HSE06 + SOC run on MgHgZn₂Se₄ (space group I4̄2m), conduction electrons finished: maximum PF/τ at 300 K = 1.5 ×10¹⁰ W/(m K² s), maximum PF/τ at 600 K = 4.1 ×10¹⁰ W/(m K² s), maximum PF/τ at 900 K = 7.3 ×10¹⁰ W/(m K² s)
r2SCAN + SOC run on Ag₂TeS₃ (space group Cc), conduction electrons finished: maximum PF/τ at 300 K = 11 ×10¹⁰ W/(m K² s), maximum PF/τ at 600 K = 23 ×10¹⁰ W/(m K² s), maximum PF/τ at 900 K = 28 ×10¹⁰ W/(m K² s)
r2SCAN + SOC run on Ge₃As₂P (space group C2/m), hole carriers (remark: The undoped crystal's own electrons and holes change the coefficient by 10 μV/K or more up to 10¹⁸ per cm³ at 600 K and up to 10¹⁹ at 900 K, and the second set's often at heavier doping and lower temperature too. Those values hang on the gap, and on giving electrons and holes the same relaxation time. r2SCAN usually makes a gap too narrow. HSE06 gives these bands a gap of 0.98 eV) finished: maximum PF/τ at 300 K = 7.3 ×10¹⁰ W/(m K² s), maximum PF/τ at 600 K = 16 ×10¹⁰ W/(m K² s), maximum PF/τ at 900 K = 22 ×10¹⁰ W/(m K² s)
HSE06 + SOC run on t-CPPD (Ca₂P₂O₇·2H₂O), hole carriers (remark: The holes are so heavy that they may hop rather than move in bands, which the calculation assumes) finished: maximum PF/τ at 300 K = 6.3 ×10¹⁰ W/(m K² s), maximum PF/τ at 600 K = 7.2 ×10¹⁰ W/(m K² s), maximum PF/τ at 900 K = 6.9 ×10¹⁰ W/(m K² s)
HSE06 + SOC run on Cu2InGaS4 (space group I-42m), electrons finished: maximum PF/τ at 300 K = 1.7 ×10¹⁰ W/(m K² s), maximum PF/τ at 600 K = 4.5 ×10¹⁰ W/(m K² s), maximum PF/τ at 900 K = 11 ×10¹⁰ W/(m K² s)
HSE06 + SOC run on CaRu2P2 (space group I4/mmm), electrons finished: maximum PF/τ at 300 K = 0.039 ×10¹⁰ W/(m K² s), maximum PF/τ at 600 K = 0.14 ×10¹⁰ W/(m K² s), maximum PF/τ at 900 K = 0.26 ×10¹⁰ W/(m K² s)
r2SCAN + SOC run on PbZrF₆ (space group Cmme), hole carriers finished: maximum PF/τ at 300 K = 13 ×10¹⁰ W/(m K² s), maximum PF/τ at 600 K = 31 ×10¹⁰ W/(m K² s), maximum PF/τ at 900 K = 41 ×10¹⁰ W/(m K² s)
HSE06 + SOC run on BaGa₂Se₄ (space group Cccm), conduction electrons finished: peak τ-scaled power factor σS²/τ at 300 K under the constraint abs(S) ≥ 100 μV K⁻¹ = 2.5 ×10¹⁰ W/(m K² s), peak τ-scaled power factor σS²/τ at 600 K under the constraint abs(S) ≥ 100 μV K⁻¹ = 8.0 ×10¹⁰ W/(m K² s)
HSE06 + SOC run on MgTi₂O₂(PO₄)₂ (space group P2₁/c), hole carriers finished: maximum PF/τ at 300 K = 17 ×10¹⁰ W/(m K² s), maximum PF/τ at 600 K = 25 ×10¹⁰ W/(m K² s), maximum PF/τ at 900 K = 26 ×10¹⁰ W/(m K² s)
HSE06 + SOC run on TlC3H2Se (space group P-1), electrons finished: peak τ-scaled power factor σS²/τ at 300 K under the constraint abs(S) ≥ 100 μV K⁻¹ = 6.7 ×10¹⁰ W/(m K² s)
r2SCAN + SOC run on CaAgBiF₆ (space group P4₂nm), hole carriers (remark: The holes are so heavy that they may hop rather than move in bands, which the calculation assumes) finished: maximum PF/τ at 300 K = 8.4 ×10¹⁰ W/(m K² s), maximum PF/τ at 600 K = 6.9 ×10¹⁰ W/(m K² s), maximum PF/τ at 900 K = 5.3 ×10¹⁰ W/(m K² s)
r2SCAN + SOC run on SbS₂ (space group C2/m), conduction electrons finished: maximum PF/τ at 300 K = 11 ×10¹⁰ W/(m K² s), maximum PF/τ at 600 K = 20 ×10¹⁰ W/(m K² s), maximum PF/τ at 900 K = 31 ×10¹⁰ W/(m K² s)
r2SCAN + SOC run on Ba2ZrTiN4 (space group P4mm), holes (remark: The undoped crystal's own electrons and holes change the coefficient by 10 μV/K or more up to 10¹⁸ per cm³ at 900 K, and the second set's often at heavier doping and lower temperature too. Those values hang on the gap, and on giving electrons and holes the same relaxation time. r2SCAN usually makes a gap too narrow. HSE06 gives these bands a gap of 1.86 eV) finished: peak τ-scaled power factor σS²/τ at 300 K under the constraint abs(S) ≥ 100 μV K⁻¹ = 19 ×10¹⁰ W/(m K² s)
HSE06 + SOC run on AcOCl (space group P4/nmm), conduction electrons finished: maximum PF/τ at 300 K = 3.1 ×10¹⁰ W/(m K² s), maximum PF/τ at 600 K = 8.5 ×10¹⁰ W/(m K² s), maximum PF/τ at 900 K = 16 ×10¹⁰ W/(m K² s)
HSE06 + SOC run on rock-salt LuBi (space group Fm-3m), electrons finished: maximum PF/τ at 300 K = 1.1 ×10¹⁰ W/(m K² s), maximum PF/τ at 600 K = 4.4 ×10¹⁰ W/(m K² s), maximum PF/τ at 900 K = 9.8 ×10¹⁰ W/(m K² s)
HSE06 + SOC run on zircon-type ZrSiO₄, conduction electrons finished: maximum PF/τ at 300 K = 32 ×10¹⁰ W/(m K² s), maximum PF/τ at 600 K = 51 ×10¹⁰ W/(m K² s), maximum PF/τ at 900 K = 55 ×10¹⁰ W/(m K² s)